Simulation summary

Within PBEsol, rhombohedral Y$_{3}$AlO$_{6}$ (R3) (uniaxially strained by -3.6% along [11-20], zero transverse strain) is found to have a strain energy of 15.72 meV atom⁻¹ and a σ (uniaxial, tension positive) of -11.11 GPa. orthorhombic IrSnO$_{4}$ (Cmmm) (under biaxial strain of +2% in the (100) plane) was studied in MACE-MPA-0 (machine-learned potential), where its strain energy equals 11.58 meV atom⁻¹ and its average in-plane stress (tensile positive) equals 7.362 GPa. Within GFN1-xTB (tight binding), CuPt-ordered Ga2PAs (R3m) (+2% uniaxial strain along [11-20], other dimensions held) is found to have a strain energy of 3.170 meV atom⁻¹ and a σ (uniaxial, tension positive) of 2.142 GPa. Within MACE-MPA-0 (machine-learned potential), Fe7Co (Im-3m) (-1% uniaxial strain along [110]) is found to have a strain energy of 1.008 meV atom⁻¹ and a σ (uniaxial, tension positive) of -2.708 GPa. Within SevenNet-l3i5 (machine-learned potential), hexagonal CsMgCl$_{3}$ (P6$_{3}$/mmc) ((0001) plane strained biaxially by -3.6%, remaining dimensions unchanged) is found to have a strain energy of 9.490 meV atom⁻¹ and an average in-plane stress (tensile positive) of -1.567 GPa. cubic Cs$_{2}$AgBiBr$_{6}$ (Fm-3m) (-0.75% [111] uniaxial strain) was studied in PET-MAD-S 1.6 (machine-learned potential), where its strain energy equals 0.152 meV atom⁻¹ and its σ (uniaxial, tension positive) equals -0.172 GPa. Ga4Se3S (P3m1) (-3.6% biaxial strain in the (0001) plane) was studied in PBE+D3(BJ), where its strain energy equals 24.96 meV atom⁻¹ and its average in-plane stress (tensile positive) equals -4.856 GPa. monoclinic Si$_{2}$GeO$_{6}$ (C2) (under biaxial strain of +3.6% in the (001) plane) was studied in SevenNet-0 (machine-learned potential), where its strain energy equals 7.414 meV atom⁻¹ and its average in-plane stress (tensile positive) equals 2.285 GPa. Within MACE-MPA-0 (machine-learned potential), SrSnO3 (P4/mbm) (+1.6% biaxial strain in the (001) plane, other dimensions held) is found to have a strain energy of 6.503 meV atom⁻¹ and an average in-plane stress (tensile positive) of 4.562 GPa. Within Stillinger-Weber (force field), Zn2STe (R3m) (+2.25% uniaxial strain along [0001], other dimensions held) is found to have a strain energy of 4.639 meV atom⁻¹ and a σ (uniaxial, tension positive) of 2.688 GPa. Within PET-OMat-S (machine-learned potential), rhombohedral HfZr$_{4}$C$_{2}$N$_{3}$ (R-3m) (uniaxially strained by +3.6% along [0001], zero transverse strain) is found to have a strain energy of 19.62 meV atom⁻¹ and a σ (uniaxial, tension positive) of 13.72 GPa. Within PET-MAD-S 1.6 (machine-learned potential), orthorhombic ordered Hf$_{0.25}$Ti$_{0.75}$Si (Pmn2$_{1}$) (under biaxial strain of -1% in the (001) plane) is found to have a strain energy of 2.960 meV atom⁻¹ and an average in-plane stress (tensile positive) of -3.143 GPa.